crystal, space group, method, formation energy [eV/atom]
MoWFe2Ga4Ge4, I-42m, MACE-MPA-0 (machine-learned potential), -0.01